TASK predicts that the Hf_{Y} defect in tetragonal LiYF4 (1/4 substitution) has a net spin moment of the cell of 0.999 μB and a largest spin moment on one atom of 0.817 μB.
LDA predicts that W2S3Te (space group P2/m) has a mean electron mass of 0.53 electron masses.
r²SCAN+SOC gives V substituting for Nb (site 3 of 6) in HfNb6MoN8 (space group Pmm2) (1 in 12) (remark: doubtful: it includes the strain energy of another functional's geometry) a substitution energy of 0.43 eV.
r2SCAN predicts that Al2 C2 Mn1 Mo3(11-20) surface (space group P3m1) (7.4-Å-thick slab) (remark: doubtful) has a surface energy of 2.40 J/m².
r2SCAN predicts that the P_{N} defect (next to 2 In, 2 Sc and 2 Y) in ordered YSc1.5In1.5N4 (space group P-4m2) (1/16 substitution) has a calculated widest gap near the Fermi level of 0.209 eV and a calculated gap between filled and empty levels of 0.209 eV.
r²SCAN+SOC predicts that the Si_{Al} defect in Al1 Cu2 Hf1 (space group P63/mmc) (1/8 substitution) has a density of states within about 0.4 eV of the Fermi level of 0.325 states/eV per atom.
r2SCAN predicts that Rh2 Y2 Zn1(100) surface (space group C2/c) (9.5-Å-thick slab) has a mean distance to the nearest neighbour of 2.622 Å, a distance between the film's outermost nuclei of 7.699 Å and a shortest distance between two atoms of 2.528 Å.
HSE06 gives Pb4Sn4Te5Se3 (space group Cm) a calculated band gap of 0.81 eV.
PBEsol gives the (100) surface of stishovite (SiO2) (space group P42/mnm) (8.4 Å film) an ionization potential of 8.66 eV. As measured, SiO2 (amorphous) has an ionisation energy of 9.4 eV.
HSE06 predicts that Mg1 S2 Se1 Zn2(100) surface (space group Imm2) (11.7-Å-thick slab) has an ionization potential of 6.59 eV.
r2SCAN predicts that ordered Hf0.5Ti1.5Cu(110) surface (space group P4mm) (8.4-Å-thick slab) has a work function of 4.03 eV.
r2SCAN gives the N_{O} defect (next to 2 Ti and 1 W) in O4 Ti1 W1 (space group I-4m2) (N doping level: 12.5%) (remark: doubtful: the cells may differ in a second way, such as a distortion that only some of them made, so their differences needn't come from the stated change) a density of states within about 0.4 eV of the Fermi level of 0.153 states/eV per atom.